Simulation summary

La2Rh6B (space group Fm-3m) by r2SCAN → colour CIELAB (L*) 77, colour CIELAB (a*) -9, colour CIELAB (b*) 12, colour CIELAB (C*) 14